Computed values

Within r²SCAN+rVV10, the reaction CBr4(g) → CBr3* + Br* (dissociative adsorption; CBr3 goes to the In atom and Br to the As atom) at two bonded surface atoms (bare In and bare As) on adsorbate-free InAs(110) (surface cell area 1.57 nm²) (remark: other bonds change too) is found to have a zero-point energy correction to the reaction energy from the separated reactants to the product of -0.01 eV.
Within r²SCAN+rVV10, the ligand transfer O* + COF2 → O-COF* + F*, which hands F to a top Zr atom (originally bonded to 6 O) on m-ZrO₂(-111), clean surface (surface unit cell of 1.33 nm²) (remark: the ligand ends on another atom) is found to have a zero-point energy correction to the reaction energy, from separated reactants to product of 0.05 eV.
The reaction PH3(g) → PH2* + H* (dissociative adsorption; PH2 goes to the Ga adatom and H to the N rest atom) at an adatom and the nearest rest atom (bare Ga and bare N) on clean GaN(000-1) with a 2×2 Ga-adatom reconstruction (surface cell area 1.05 nm²) was studied in r²SCAN+rVV10, where its zero-point energy correction to the reaction energy from the separated reactants to the product equals 0.15 eV.
Within r²SCAN+rVV10, the reaction Ta-O + HBr → Ta-Br + H-O of one molecule with one Ta-O bond in Ta₂O₅ in non-crystalline form (one typical bond, r = 1.93 Å, θ(Ta–O–Ta) = 135°, nearest neighbors of attacked Ta: 5 O, of leaving O: 2 Ta) (remark: a learned potential made the glass; other bonds change too; the molecule falls apart with next to no barrier; the attacked bond doesn't fully break; includes a lasting rearrangement of the glass) is found to have a change in zero-point energy on reaction (from the free molecule and the empty glass) of 0.16 eV.
The reaction BH3(g) → BH2* + H* (dissociative adsorption) at two top atoms that face each other across a trough (bare Si and bare Si) on otherwise H-covered Si(110) (1.25 nm² cell) was studied in r²SCAN+rVV10, where its zero-point energy correction to the reaction energy from the separated reactants to the product equals 0.05 eV.
Within r²SCAN+rVV10, the reaction O-Ti(OiPr)3* + O → O-Ti(OiPr)2(OCMe2)* + OH (hydrogen abstraction by a radical; following O-H* + Ti(OiPr)4 → O-Ti(OiPr)3* + iPrOH; the grafted Ti is bonded to one O and one OH of the surface) on hydroxylated anatase TiO2(001), with 4.7 terminal OH per nm² (1.28 nm² cell) (remark: its electronic state is in doubt) is found to have a zero-point correction to ΔE_rxn, from the separated reactants to the separated products of -0.10 eV.
Within r²SCAN+rVV10, the etch step *GaCl2 + HCl(g) → *GaCl2-Cl + H (on 1 O), where Cl is shared with Ga (HCl splitting its H-Cl bond; once the site has reacted with 2 HCl) on clean (010) face of beta-Ga₂O₃ (1.37 nm² supercell) (remark: other bonds change too; the surface is metastable, as it has a lower form) is found to have a ZPE correction to the reaction energy (separated reactants → product) of 0.14 eV.
The etch step (*Ge)2GeH2 + H(g) → (*Ge)GeH3 + *Ge• (H• breaking the Ge-Ge back bond; once the site has reacted with 1 H2) on Ge(111) with a single hydrogen atom chemisorbed on each first-layer germanium atom (1.25 nm² supercell) was studied in r²SCAN+rVV10 (remark: includes the relief of any strain from the step before), where its ZPE correction to the reaction energy (separated reactants → product) equals 0.19 eV.
The ligand transfer O* + Hhfac → O-H* + hfac*, which hands hfac to a top Ca atom (originally bonded to 5 O) on unpassivated CaO(100) surface (surface unit cell of 1.37 nm²) was studied in r²SCAN+rVV10, where its zero-point energy correction to the reaction energy, from separated reactants to product equals -0.01 eV.
The etch step *TaO + *Cl → TaOCl(g) (the Ta is an adatom, and takes Cl from the terrace) on Ta(110) with 0.8 Cl per nm² on its terrace (1.23 nm² cell) was studied in r²SCAN+rVV10 (remark: the open-shell product is less sure), where its ZPE correction to the reaction energy toward the non-interacting products equals -0.03 eV.
Within r²SCAN+rVV10, the etch step *Al + *OH + HF(g) + HF(g) → *Al-F + HF(g) + H2O(g) (HF turning OH into H2O, with a second HF as the proton's relay) on hydroxylated Al₂O₃(0001) facet (alpha phase, bridge-site OH at 15.3 per nm²) (surface unit cell of 1.37 nm²) (remark: a surface atom is also pulled from its site) is found to have a change in zero-point energy from the separated reactants to the separated products of -0.02 eV.
Within r²SCAN+rVV10, the etch step (*O)2SiF2 + HF(g) + NH3(g) → (*O)SiF3 + *OH + NH3(g) (HF breaking the Si-O back bond, with NH3 as the proton's relay) on amorphous SiO₂ with a surface OH concentration of 4.1 × 10¹⁴ cm⁻² (Si site with initial d(Si–F) = 1.58, 1.58 Å and d(Si–O) = 1.59, 1.61 Å, 1.45 nm² supercell) (remark: one patch of a glass that a learned potential made; one site of one small amorphous model; the reference surface relaxed to a lower form; the surface is metastable, as it has a lower form) is found to have a change in zero-point energy from the separated reactants to the separated products of 0.09 eV.